α-cristobalite SiO₂(101) surface with a single-silanol density of 4.9 nm⁻², reaction O-Ru(EtCp)* + H2O + H2O → O-Ru(OH)* + EtCpH + H2O (co-reactant's ligand exchange; following O-H* + Ru(EtCp)(dmpd) → O-Ru(EtCp)* + Hdmpd; the grafted Ru is bonded to one O and one OH of the surface; dmpd = 2,4-dimethylpentadienyl), lateral cell area of 1.63 nm²
functional: ωB97M-V//r²SCAN+rVV10
remark: r2SCAN+rVV10 missed its lab check on barriers; a lower path may exist; a spin crossing wasn't calculated
E_a (relative to the adsorbed state): 1.82 eV
E_TS relative to separated reactants: 0.29 eV

beta-Si₃N₄, C atom occupying a N lattice site next to the N vacancy, charge +1, spin 1/2, on the N site with 3 Si at a mean 1.74 Å and the N site with 3 Si at a mean 1.74 Å, about C1 symmetry, nucleus: Si with 3 N at 1.73 to 1.75 Å and 1 C at 1.85 Å, 1.85 Å from the atom with the most spin
functional: DD-PBE0 on HSE06 geometries
remark: this charge is never the stable one; the isotropic part lacks core polarization
isotropic hyperfine constant a(²⁹Si): 35.6 MHz
²⁹Si anisotropic hyperfine parameter b (with A∥ = a + 2b): -0.97 MHz

reaction Al(acac)(CH3)2* → Al(CH3)2* + acac* on Rh(111), acac: acetylacetonate
functional: r²SCAN+rVV10//rev-vdW-DF2
remark: this method puts whole depositions too far uphill; a bond is so stretched that an adsorbate may be little more than its pieces; the slab's lower magnetic state isn't used
ΔE of reaction with adsorbates at infinite separation: 0.92 eV

P42/nmc tetragonal HfO₂, Al on 6.25% of cation sites, compensating O vacancies on 1.56% of O sites, polar-phase (111) in-plane lattice, ε_∥ = +1%, this phase in its lowest-energy epitaxial orientation, single quasirandom Hf₃₀Al₂O₆₃ supercell
functional: r²SCAN+rVV10
remark: not checked against measurements; the tetragonal cell is distorted, and is tetragonal only on average
mean high-frequency relative permittivity: 4.61

TiN in Fm3̄m, (311) surface plane, Ti atom 1.55 Å below the topmost atom on the N-terminated face of a relaxed 15.3 Å thick (1×1) slab, opposite face Ti-terminated, cleaved between planes 0.64 Å apart
functional: r2SCAN
remark: r2SCAN probably overstates the clean faces' magnetism
atomic displacement along the outward surface normal from the bulk-truncated position: 0.17 angstrom
displacement parallel to the surface from the ideal bulk site: 0.03 angstrom
net Bader charge: 1.96 e
minimum Ti-N distance: 1.93 angstrom
local magnetic moment: 0.00 Bohr magnetons

Sb_S point defect in suspended monolayer 2H-WS₂
functional: rev-vdW-DF2
remark: not checked against measurements
q = 0 formation energy w.r.t. solid Sb and α-S: 2.75 eV

the aqueous half-reaction [Co(OH)3(H2O)3] + e⁻ ⇌ [Co(OH)3(H2O)2]⁻ + H2O
functional: r²SCAN-D4/SMD//B3LYP-D4 with 12 explicit outer waters
remark: the method's mean absolute error on like measurements is 0.30 V
E⁰ vs. standard hydrogen electrode: 0.29 V

solid Mo(C5H12N2S)(CO)5 (C5H12N2S has SMILES CN(C)C(=S)N(C)C), molecular crystal, space group P21/c, 4 formula units per primitive cell
functional: PBE0-D4//rev-vdW-DF2
remark: the same calculation in rev-vdW-DF2 missed its lab check on differences between like compounds
sublimation energy excluding zero-point and thermal contributions: 118.7 kJ/mol
ΔH_sub(298 K): 113.3 kJ/mol
D4 dispersion correction to the static sublimation energy: 112.7 kJ/mol

MgO in Fm-3m, interstitial As, charge +3
functional: r2SCAN
on-site spring constant k_min of arsenic in the most compliant direction: 30.1 eV/Å²
As self-force constant in the principal direction of intermediate stiffness: 30.1 eV/Å²
maximum principal value of the onsite force-constant tensor Φ_ii of the arsenic atom: 42.5 eV/Å²

bond scission of adsorbed SiCl(CH₃)₃ that gives Si(CH₃)₃* and Cl* on copper (111)
functional: RPBE//rev-vdW-DF2
remark: not checked against measurements
ΔE of reaction with adsorbates at infinite separation: 0.39 eV

amorphous InGaZnO4 of low density (5.53 g/cm³), Zn atom (bonded to 4 O; 3.55 Å from the defect) at interstitial H (charge +1; as a hydroxyl; nearest metals In at 2.6 Å, In at 2.7 Å, Zn at 2.8 Å, Zn at 3.0 Å and In at 3.1 Å)
functional: r2SCAN
remark: such values missed their lab check; a learned potential made the glass
nuclear quadrupole coupling constant C_Q of ⁶⁷Zn: -19.5 MHz
electric field gradient asymmetry parameter: 0.57

bare cubic TaN(100), recoil ejection of N from the surface, primary knock-on atom N in the topmost position, 5 N–Ta bonds to the slab, directed along the normal toward vacuum, 0.77 nm² cell, 0 K
functional: r2SCAN
remark: not checked against measurements; r2SCAN probably overstates the slab's magnetism
energy to remove a neutral N atom to infinity without relaxation: 7.42 eV

O in an interstitial site at the commensurate MoSi₂(110)/TiN(111) interface, MoSi₂ in its tetragonal form and TiN with N termination, one solute per 0.71 nm² of interface, lattice-matched at 4:9 surface cells with a 0.1° twist, mismatch strain of 0.9% and 0.6% taken up by TiN
functional: RPBE
remark: not checked against measurements; an idealized interface, with no sites tried inside the TiN
E_seg,min (bulk interstitial reference in MoSi₂, negative = bound): -3.27 eV

dissociation step *CHOH → *CH + *OH on the (110) facet of IrAl terminated by both Al and Ir
functional: r²SCAN+rVV10//rev-vdW-DF2
remark: not checked against measurements
ΔE of reaction with adsorbates at infinite separation: -0.28 eV

amorphous indium gallium zinc oxide with an atomic ratio of In:Ga:Zn = 2:1:1, O atom (bonded to 1 In, 2 Ga and 1 Zn at 1.85 to 2.24 Å), pristine structure from quench run 2
functional: r²SCAN with semicore states
remark: such values missed their lab check; a learned potential made the glass
electric quadrupole coupling constant C_Q of the O-17 nucleus: 2.77 MHz

adsorbate-free Ir (111) facet, surface Ir atom (bonded to 9 Ir, and to N of the adsorbate; 0.1 Å above the adsorbate-free surface's top heavy atom; one of 2 alike) beside the adsorbed product of the step Hf(NMe2)4 → Hf(NMe2)3* + NMe2*, at a coverage of 0.98/nm²
functional: r²SCAN ΔSCF on r²SCAN+rVV10 geometries
remark: its lab check passed, but had no case like this; the product may have lower forms
Ir 4f7/2 core-electron binding energy (CEBE) from E_F on a scale anchored to one measured line: 60.53 eV
Ir 4f7/2 relative binding energy (substrate line set to zero): -0.28 eV
initial-state term of ΔE_B(Ir 4f7/2) relative to the substrate line: -0.34 eV
Ir 4f7/2 XPS shift due to final-state effects, measured from the substrate's own peak: 0.06 eV

Heusler LuCu2In in Fm-3m
functional: r2SCAN
remark: not checked against measurements
In p contribution to the projected density of states at the Fermi level: 22 %

Si(100) (clean, p(2×2), buckled dimers), etch step CH2F2(g) → CH2F (on 1 Si) + F (on 1 Si) (CH2F2 breaking its C-F bond), 1.18 nm² slab model
functional: r²SCAN+rVV10
remark: not checked against measurements
forward barrier from the adsorbed state: 0.19 eV
TS energy relative to isolated reactants: -0.10 eV
reverse barrier: 3.01 eV
overall reaction barrier, taken as the greatest climb from any state to one after it: 0.19 eV

free-standing (001) slab of polar orthorhombic (Pca21) Hf₀.₅Zr₀.₅O₂ with 6 cation layers, polarization along c, alternating Hf and Zr planes, 1 F⁻ adsorbed on the positive surface and as many H⁺ on the negative surface per 26 Å² cell
functional: HSE06 on r²SCAN+rVV10 geometries
remark: not checked against measurements; sensitive to the arrangement of H
vacuum level of the positively polarized surface relative to the negatively polarized surface: 0.05 eV

monoclinic ZrO₂(1̄11), hydroxylated (4.5 bridging OH per nm²), MoOF4 adsorbed, 1.33 nm² supercell, gas pressure 10 Pa
functional: transition-state theory on optB88-vdW//r²SCAN+rVV10
remark: not checked against measurements; includes a rearrangement of the surface
log₁₀ of the equilibrium fractional surface coverage of the undissociated molecule at 250 °C, reactions excluded: 0.0

Cl segregated to the coincidence interface between Rh(111) and N-terminated wurtzite AlN(0001̄), most compressed Rh site substituted (one solute per 0.75 nm²), 4:3 commensurate cells, misorientation 30°, AlN strains -0.1% and -0.1%
functional: r2SCAN
remark: not checked against measurements; an idealized interface, with no sites tried inside the AlN
energy of the segregated solute minus that of the solute on a substitutional site in bulk Rh: -1.10 eV

gas-phase reaction Zn(C2H5)(acac) → ZnH(acac) + C2H4, acac: acetylacetonate
functional: transition-state theory on r²SCAN-D4//PBE0-D3(BJ) with Lindemann falloff
remark: the same calculation in ωB97M-V missed its lab check on main-group rates
log10 of the pressure-dependent rate constant in s⁻¹ at 300 °C and 100 Pa of N₂: -4.4

hydroxylated monoclinic HfO₂(1̄11) surface (2.3 terminal OH/nm², 2.3 bridging OH/nm²), surface Hf atom (bonded to 6 O, and to N of the adsorbate; 1.8 Å below the adsorbate-free surface's top heavy atom; one of 2 alike) beside the adsorbed product of the step O-Hf(C5H5)(NMe2)2* + O3 → O-Hf(C5H5)(NMe2)(NMeCH2-OOOH)* (earlier: HfCp(NMe2)3 binds at O-H and loses NMe2 as HNMe2), at a coverage of 0.76/nm²
functional: r²SCAN on r²SCAN+rVV10 geometries
remark: the product may have lower forms
Bader charge on Hf in the ground state: 2.64 e
final-state Bader charge of Hf, including the core-hole charge: 2.76 e
range of initial-state Hf 4f7/2 core-level shifts among like atoms (max − min): 0.07 eV

anatase TiO2 with 1 Ba for Ti and 1 O vacancy in 12 formula units, lowest arrangement found, stress-free, space group P1, the ideal anatase cell's axes a ≤ b
functional: PBEsol
remark: not checked against measurements; the anatase cell is partly reconstructed
unit cell parameter a: 3.502 angstrom
unit cell parameter b: 3.724 angstrom
lattice parameter c: 10.827 angstrom
volume per formula unit: 35.27 Å3
largest cell-angle deviation Δθ_max from 90°: 2.5 deg

isolated neutral He–Se diatomic system, lowest electronic state found, relative to the separated-atom limit
functional: scalar-relativistic MP2
remark: not checked against measurements
pair potential V(r) at r = 1.3 Å: 3.425 eV
pair potential V(r) at r = 1.4 Å: 2.603 eV
pair potential V(r) at r = 1.5 Å: 2.135 eV
pair potential V(r) at r = 1.6 Å: 1.871 eV
pair potential V(r) at r = 1.8 Å: 1.454 eV
pair potential V(r) at r = 2 Å: 0.763 eV

gaseous BCl2(NMe3), name: dichloro(trimethylamine)boron
functional: ωB97M-V//ωB97X-D3(BJ)
remark: not checked against measurements
vertical IP: 6.19 eV
adiabatic IE: 5.02 eV
adiabatic electron affinity (optimised anion fragmented but still loosely held together): 0.22 eV
negative-ion vertical detachment energy (ion made up of loosely held fragments): 2.39 eV

sixfold-coordinated site on GaF₃(011̄2), reaction Ga(CH3)2* + F* + CH4(g) → Ga(CH3)3* + HF(g) at a top Ga atom (originally bonded to 6 F), A = 2.01 nm² per surface cell
functional: rev-vdW-DF2//r²SCAN+rVV10
remark: not checked against measurements; a state may be metastable
reaction energy of ligand uptake: 1.60 eV

Si–O bond-breaking reaction of water with SiF₃-OSiH₃ (a cluster mimicking SiO₂) promoted by H₂PO₄⁻(aq), 3 additional explicit water molecules, 1 M etchant, associative pathway, not the lowest path found
functional: LC-ωPBE-D3(BJ)/SMD//B3LYP-D4
remark: this method missed its lab check
Gibbs free energy barrier at 25 °C (largest rise from the reactants or any preceding minimum): 59.8 kJ/mol

amorphous Ga-Zn oxide (Ga:Zn = 5:1), Zn atom (neighbours O at 1.91, 2.00, 2.06, 2.16 and 2.34 Å; nearest metal Ga at 2.81 Å; 6.13 Å from the defect) at an O vacancy holding one H (charge 0; as H on metal; the missing O was bonded to 3 Ga; nearest metals Ga at 1.8 Å, Ga at 1.9 Å, Ga at 2.3 Å, Ga at 2.9 Å and Ga at 3.3 Å)
functional: HSE06 on r²SCAN geometries
remark: not checked against measurements; a learned potential made the glass; the isotropic part lacks core polarization; this form is never the stable one in HSE06
isotropic ⁶⁷Zn hyperfine coupling constant: 30.8 MHz
⁶⁷Zn HFC tensor principal value of least magnitude: 29.6 MHz
⁶⁷Zn hyperfine principal value (intermediate in magnitude): 30.2 MHz
zinc-67 principal hyperfine parameter A of largest magnitude: 32.6 MHz

w-GaN:Dy with Dy at 16.7% of cation sites, cell relaxed to zero stress, single Ga₄₀Dy₈N₄₈ SQS, all units switched together via the layered hexagonal phase
functional: r²SCAN+rVV10
remark: this method missed its lab check; real films switch at far lower fields
forward intrinsic coercive field (maximum-slope estimate from the switching path): 31.2 MV/cm
intrinsic coercive field from the maximum slope of the switching path, backward: 31.0 MV/cm

bare (0001) face of ruthenium, reaction [C4H10O3P]H* + Hf(NMe2)4 → [C4H10O3P]Hf(NMe2)3* + HNMe2 (Hf(NMe2)4 = tetrakis(dimethylamido)hafnium) at a full inhibitor layer of butylphosphonic acid (bound by BuPO3H2 → PC4H10O3* + ½ H2; 5.7 per nm²), less one molecule per cell,, 1.57 nm² supercell, gas pressure 10 Pa
functional: transition-state theory on optB88-vdW//r²SCAN+rVV10
remark: not checked against measurements; a chelated product may be lower; a lower path may exist; a product has no bond to the surface, and might desorb; an inhibitor lifts off the surface, over an unknown barrier; from a constrained structure, not a true saddle; the reference layer relaxed to a lower form; the separated products may be too high; with estimated vibrations
log10 of the net rate per site in s⁻¹ at 150 °C, ignoring competing reactions: -6.3
log10 of the net rate per site in s⁻¹ at 250 °C, ignoring competing reactions: -6.4
log10 of the net rate per site in s⁻¹ at 350 °C, ignoring competing reactions: -6.4

cation-codoped polar orthorhombic ZrO₂ containing La (6.25% of cation sites) and Nb (6.25% of cation sites), zero external stress, random alloy modelled by one Zr₂₈La₂Nb₂O₆₄ SQS
functional: r2SCAN
remark: not checked against measurements
a lattice parameter: 5.312 angstrom
b-axis lattice parameter: 5.108 angstrom
lattice constant c: 5.131 angstrom